Computed values

We ran AMSET without the carriers' screening of phonons (r2SCAN's bands fitted to HSE06's, with spin-orbit coupling) on orthorhombic PdAg2O2 [Immm, no. 71] (temperature: 300, bands: hse06, carriers: electrons, doping: 19) and found that its Seebeck coefficient with 10¹⁹ electrons per cm³ at 300 K by AMSET is -233 μV/K, its peak power factor with electrons at 300 K by AMSET is 3.2 μW/(cm K²), its peak power factor with electrons at 300 K by AMSET along the best axis is 4.5 μW/(cm K²), its ratio of the best axis's peak power factor with electrons at 300 K by AMSET to the worst axis's at that doping is 1.9 and its peak figure of merit with electrons at 300 K for an assumed lattice is 0.09.

When cinnabar-type mercury(II) telluride (temperature: 300, bands: hse06, carriers: electrons, doping: 19) is calculated with AMSET without the carriers' screening of phonons (r2SCAN's bands fitted to HSE06's, with spin-orbit coupling), the Seebeck coefficient with 10¹⁹ electrons per cm³ at 300 K by AMSET is -184 μV/K, the peak power factor with electrons at 300 K by AMSET is 16.6 μW/(cm K²), the peak power factor with electrons at 300 K by AMSET along the best axis is 29.3 μW/(cm K²), the ratio of the best axis's peak power factor with electrons at 300 K by AMSET to the worst axis's at that doping is 2.6 and the peak figure of merit with electrons at 300 K for an assumed lattice is 0.23.

We ran AMSET without the carriers' screening of phonons (r2SCAN's bands fitted to HSE06's, with spin-orbit coupling) on tetragonal AlHg2AgTe4 [I-4, no. 82] (temperature: 300, bands: hse06, carriers: electrons, doping: 19) and found that its Seebeck coefficient with 10¹⁹ electrons per cm³ at 300 K by AMSET is -56 μV/K, its peak power factor with electrons at 300 K by AMSET is 2.9 μW/(cm K²), its peak power factor with electrons at 300 K by AMSET along the best axis is 3.0 μW/(cm K²), its ratio of the best axis's peak power factor with electrons at 300 K by AMSET to the worst axis's at that doping is 1.2 and its peak figure of merit with electrons at 300 K for an assumed lattice is 0.08.

When cubic In6Cd4Sb12Te [I-43m, no. 217] (temperature: 300, bands: hse06, carriers: electrons, doping: 19) is calculated with AMSET without the carriers' screening of phonons (r2SCAN's bands fitted to HSE06's, with spin-orbit coupling), the Seebeck coefficient with 10¹⁹ electrons per cm³ at 300 K by AMSET is -351 μV/K, the peak power factor with electrons at 300 K by AMSET is 21.0 μW/(cm K²), the peak power factor with electrons at 300 K by AMSET along the best axis is 21.0 μW/(cm K²), the ratio of the best axis's peak power factor with electrons at 300 K by AMSET to the worst axis's at that doping is 1.0 and the peak figure of merit with electrons at 300 K for an assumed lattice is 0.49.